Compound	Symmetry	System	Theory	Substitution energy [eV]
ScNiCu	I4mm, No. 107	Mn_Cu, 1 in 9	PET-OMat-S (machine-learned potential)	0.72